adsorbed N2 on bare Ir(111), molecular adsorption, coverage 0.98 nm⁻² / rev-vdW-DF2 / shortest bond from adsorbate N to surface Ir 1.93 Å